DFT results

| Compound | System | Method | Remark | Result |
|---|---|---|---|---|
| CH₃OH(ads) → CH₂OH(ads) + H(ads) on Ru(0001) with 1.3 nm⁻² of preadsorbed 2,4-dimethylpentadienyl | 1.59 nm² cell, dmpd: 2,4-dimethylpentadienyl | optB88-vdW//rev-vdW-DF2 | the same calculation in rev-vdW-DF2 missed its lab check on clean surfaces' barriers | activation energy from the adsorbed reactant 0.79 eV; E_TS − E(separately adsorbed products) 0.98 eV |
| reaction Al(CH3)* → Al* + CH3* on Al-terminated Al3Ta(110) precovered with 17.2 Al per nm² | A = 1.4 nm² | RPBE//rev-vdW-DF2 | the saddle has no imaginary mode on a rigid slab | activation energy from the adsorbed reactant 1.00 eV; ΔΔE_TS (covered − clean, each vs. gas phase) 0.17 eV |
| acac loss from adsorbed MoO(acac), giving MoO* + acac*, on Mo(321) | acac: acetylacetonate | optB88-vdW//rev-vdW-DF2 | the same calculation in rev-vdW-DF2 missed its lab check | activation energy from the adsorbed reactant 0.54 eV |
| reaction Rh(Me-amd)(CO)2* → Rh(Me-amd)(CO)* + CO* on Rh(111) precovered with 23.5 B per nm² | 1.57 nm² cell, Me-amd: N,N'-dimethylacetamidinate | r²SCAN+rVV10//rev-vdW-DF2 | the same calculation in rev-vdW-DF2 missed its lab check on clean surfaces' barriers; the surface itself rearranges; an adsorbed state may be short-lived; the layer has a lower arrangement that the search missed; the search may have missed a lower arrangement of the layer; the slab's lower magnetic state isn't used | activation energy from the adsorbed reactant 1.33 eV |
| the reaction Al(CH3)2Cl* → Al(CH3)2* + Cl* on Al-terminated Al3Ti(110) precovered with 3.6 CH3CH(CH3)O per nm² | 1.4 nm² cell | rev-vdW-DF2 | this method missed its lab check on clean surfaces' barriers; the layer rearranges into a higher form than its reference, and a lower one may exist; an adsorbed state may be short-lived; the saddle has no imaginary mode on a rigid slab | activation energy from the adsorbed reactant 0.50 eV |
| the reaction Ir(CO)3* → Ir(CO)2* + CO* on Ir(100) | - | r²SCAN+rVV10//rev-vdW-DF2 | the same calculation in rev-vdW-DF2 missed its lab check | activation energy from the adsorbed reactant 0.14 eV |
| reaction Ni(EtCp)2* → Ni(cyclo[C(CHCH3)CHCHCHCH])(EtCp)* + H* on Al/Ni-terminated NiAl(110) precovered with 7.3 CH3 per nm² | A = 1.64 nm² | optB88-vdW//rev-vdW-DF2 | the same calculation in rev-vdW-DF2 missed its lab check on clean surfaces' barriers | activation energy from the adsorbed reactant 1.14 eV; energy of the activated complex relative to the reactant in the gas phase 0.18 eV; ΔΔE_TS (covered − clean, each vs. gas phase) 0.36 eV |
| reaction Ni(CH2CHCH)* → Ni* + CH2CHCH* on Ni-terminated δ-Ni2Si(100) (axes b < a < c) precovered with 8.6 SiCl per nm² | A = 1.05 nm² | r²SCAN+rVV10//rev-vdW-DF2 | the same calculation in rev-vdW-DF2 missed its lab check on clean surfaces' barriers; the layer rearranges into a higher form than its reference, and a lower one may exist; the layer has a lower arrangement that the search missed; the barrier may be far too high, as the path may not begin at the reactant's lowest pose; the saddle has no imaginary mode on a rigid slab | activation energy from the adsorbed reactant 2.09 eV |
| reaction SiH2Cl2* → SiHCl2* + H* on Si-terminated CoSi2(111) precovered with 2.7 Me-amd per nm² | 1.49 nm² cell, Me-amd: N,N'-dimethylacetamidinate | RPBE//rev-vdW-DF2 | the layer has a lower arrangement that the search missed; the reactant is unbound in this method, so this means little | activation energy from the adsorbed reactant 0.41 eV |
| reaction Al(dmap)* → Al* + dmap* on Al-terminated θ-CuAl2(001) precovered with 2.7 dmap per nm² | 1.83 nm² cell, dmap: 1-dimethylamino-2-propoxide | optB88-vdW//rev-vdW-DF2 | the same calculation in rev-vdW-DF2 missed its lab check on clean surfaces' barriers; the surface itself rearranges; the layer rearranges into a higher form than its reference, and a lower one may exist; the search may have missed a lower arrangement of the layer; only an estimate, as no saddle converged | activation energy from the adsorbed reactant 0.87 eV |
| reaction of adsorbed Hf(NH₃)Cl to give adsorbed Hf(HCl)(NH₂) on a slab of HfN(100) terminated by Hf/N | - | RPBE//rev-vdW-DF2 | the path's real top is probably higher; probably too high; only an estimate, as no saddle converged; a reactant or product has no intact minimum | activation energy from the adsorbed reactant 1.75 eV |
| reaction Al(N(CH3)2)3* → Al(N(CH3)2)2* + N(CH3)2* on Al-terminated RuAl(100) precovered with 1.9 dmbd per nm² | 1.61 nm² cell, dmbd: 2,3-dimethylbutadiene | RPBE//rev-vdW-DF2 | the layer rearranges into a higher form than its reference, and a lower one may exist; the reactant is unbound in this method, so this means little | activation energy from the adsorbed reactant 3.22 eV |
| dissociation of adsorbed CF₂O into adsorbed CF₂ and O on Pt(111) | - | optB88-vdW//rev-vdW-DF2 | the same calculation in rev-vdW-DF2 missed its lab check | activation energy from the adsorbed reactant 1.49 eV; energy of the activated complex relative to the reactant in the gas phase 1.22 eV |
| CH₂CHCH₂* dissociation to CH₂CHCH* and H* on the Al/Ir-terminated IrAl(110) surface at a preadsorbed Al coverage of 3.9 nm⁻² | A = 1.02 nm² | optB88-vdW//rev-vdW-DF2 | the same calculation in rev-vdW-DF2 missed its lab check on clean surfaces' barriers; the barrier may be too high, as the path starts above the reactants' lowest state | activation energy from the adsorbed reactant 1.12 eV; E_TS − E(separately adsorbed products) 1.40 eV; ΔΔE_TS (covered − clean, each vs. gas phase) -0.32 eV |
| reaction Mo((CH3)3CN)2(N(CH3)2)* → Mo((CH3)3CN)2* + N(CH3)2* on Mo/Si-terminated tetragonal MoSi2(110) | - | optB88-vdW//rev-vdW-DF2 | the same calculation in rev-vdW-DF2 missed its lab check | activation energy from the adsorbed reactant 0.42 eV |
| splitting of adsorbed SiH₃ into adsorbed SiH₂ and one hydrogen adatom on the silicon-terminated (210) face of HfSi (axis lengths b < c < a) | - | r²SCAN+rVV10//rev-vdW-DF2 | the same calculation in rev-vdW-DF2 missed its lab check | activation energy from the adsorbed reactant 0.27 eV |
| splitting of adsorbed Si₃H₈ into adsorbed SiH₃SiHSiH₃ and one hydrogen adatom on Si-terminated Mo₃Si(110) with silicon predeposited at an areal density of 8.9 atoms/nm² | A = 1.35 nm² | rev-vdW-DF2 | this method missed its lab check on clean surfaces' barriers; the barrier may be too low, as DFT didn't follow the whole path | activation energy from the adsorbed reactant 0.25 eV; E_TS − E(separately adsorbed products) 1.22 eV; energy of the activated complex relative to the reactant in the gas phase -0.34 eV |
| bond-breaking step that turns adsorbed SiCl₂F into adsorbed SiClF plus chlorine adatom on Si/Ti-terminated Ti₅Si₃(0001) | - | optB88-vdW//rev-vdW-DF2 | the same calculation in rev-vdW-DF2 missed its lab check; the program warned about an electronic state | activation energy from the adsorbed reactant 0.81 eV |
| the reaction CNH* → NH* + C* on Al-terminated Ni2Al3(10-11) | - | RPBE//rev-vdW-DF2 | - | activation energy from the adsorbed reactant 1.03 eV |
| elementary step CH₃OH* → CH₃O* + H* on the Al/Cu-terminated η2-CuAl(001) surface, with cell axes ordered b < c < a | - | RPBE//rev-vdW-DF2 | - | activation energy from the adsorbed reactant 0.53 eV; energy of the activated complex relative to the reactant in the gas phase 0.08 eV |
| surface reaction Mo(NH₃)P(PF₃)(ads) → Mo(NH₃)P(ads) + PF₃(ads) on Mo/N-terminated β-Mo₂N(001) | - | RPBE//rev-vdW-DF2 | only an estimate, as no saddle converged; further bonds break past the saddle | activation energy from the adsorbed reactant 0.20 eV |
| the reaction SiI3N(C(CH3)(NCH3))(CH3)* → Me-amd* + SiI3* on Ni/Si-terminated NiSi(010) (axes b < a < c) | Me-amd: N,N'-dimethylacetamidinate | RPBE//rev-vdW-DF2 | a lower, chelated state may have been missed; the path may rise further; may include a sideways shift of the top layer, which this method favours; only an estimate, as no saddle converged; further bonds break past the saddle | activation energy from the adsorbed reactant 1.03 eV |